PBE run on Ni2GeSi (#31), +1.5% uniaxial strain along [100] finished: density of states within about 0.2 eV of the Fermi energy = 0.275 states/eV per atom, elastic strain energy = 0.963 meV atom⁻¹, uniaxial stress σ (positive in tension) = 1.565 GPa
LDA run on HfVSe4 (P2/m) finished: density of states within about 0.2 eV of the Fermi energy = 0.568 states/eV per atom, spin polarization around the Fermi energy = 51.15 %, highest spin moment of any atom = 0.915 μB